Relaxed structures from a DFT study of the reaction RhCl(CO)2* → Rh(CO)2* + Cl* on Rh(111) precovered with 5.0 C2H5 per nm²

They can include metastable forms and reference structures, such as a clean host or a free molecule. Learned potentials proposed many of the starting structures, and made any amorphous part.

A slab (C10H25Rh64), relaxed in rev-vdW-DF2 with the first 32 atoms held:
99
Lattice="10.7803 0 0 -5.3901 9.336 0 0 0 25" pbc="T T F"
Rh 0 1.556 6
Rh 2.695 1.556 6
Rh 5.39 1.556 6
Rh 8.085 1.556 6
Rh -1.347 3.89 6
Rh 1.347 3.89 6
Rh 4.043 3.89 6
Rh 6.738 3.89 6
Rh -2.695 6.224 6
Rh 0 6.224 6
Rh 2.695 6.224 6
Rh 5.39 6.224 6
Rh -4.043 8.558 6
Rh -1.348 8.558 6
Rh 1.348 8.558 6
Rh 4.043 8.558 6
Rh 1.347 0.778 8.2
Rh 4.043 0.778 8.2
Rh 6.738 0.778 8.2
Rh 9.433 0.778 8.2
Rh 0 3.112 8.2
Rh 2.695 3.112 8.2
Rh 5.39 3.112 8.2
Rh 8.085 3.112 8.2
Rh -1.347 5.446 8.2
Rh 1.347 5.446 8.2
Rh 4.043 5.446 8.2
Rh 6.738 5.446 8.2
Rh -2.695 7.78 8.2
Rh 0 7.78 8.2
Rh 2.695 7.78 8.2
Rh 5.39 7.78 8.2
Rh -0.001 0.014 10.364
Rh 8.072 0.008 10.361
Rh -1.344 2.339 10.371
Rh 1.332 2.332 10.368
Rh 4.037 2.346 10.363
Rh 6.73 2.345 10.375
Rh 0.001 4.676 10.4
Rh 2.701 4.665 10.366
Rh 5.388 4.66 10.382
Rh 8.076 4.664 10.379
Rh -1.35 7.003 10.387
Rh 1.325 6.999 10.371
Rh 4.038 7 10.368
Rh 6.739 6.998 10.356
Rh -2.688 9.335 10.372
Rh -0.015 9.334 10.371
Rh 2.675 1.528 12.486
Rh 5.39 1.568 12.523
Rh 8.071 1.567 12.515
Rh -1.362 3.901 12.521
Rh 1.326 3.906 12.529
Rh -2.696 6.242 12.518
Rh 5.371 6.224 12.515
Rh 2.696 6.263 12.517
Rh -4.061 8.547 12.507
Rh 1.342 8.577 12.512
Rh 4.025 8.566 12.519
Rh -0.032 1.533 12.668
Rh 4.002 3.886 12.654
Rh 6.728 3.912 12.672
Rh 0.005 6.239 12.68
Rh -1.359 8.59 12.682
C 2.921 3.551 14.436
H 1.798 3.786 14.395
H 2.936 2.467 14.676
C 0.534 6.285 14.714
C -1.596 8.956 14.742
C -0.201 1.417 14.757
C 6.951 4.062 14.75
H 1.616 6.065 14.773
H 2.801 0.08 14.891
H 4.977 1.462 14.875
H 4.13 8.842 14.938
H -1.058 2.059 15.022
H 7.96 3.677 14.979
H -3.26 6.163 14.963
H 0.417 7.333 15.017
H 0.717 1.897 15.135
H 6.221 3.341 15.148
H 5.774 5.881 15.077
H -1.633 7.947 15.182
H -4.885 8.718 15.161
H 5.871 0.003 15.347
C 10.411 0.029 15.348
H -0.192 4.303 15.308
C 6.758 5.45 15.334
C 4.877 0.476 15.379
H 3.518 5.413 15.436
C 3.451 4.334 15.636
C -0.257 5.357 15.621
H -1.322 5.626 15.65
H 4.453 3.981 15.915
H 10.264 0.083 16.445
H 4.641 0.692 16.44
H 6.836 5.437 16.44
H 2.791 4.189 16.511
H 0.126 5.42 16.658
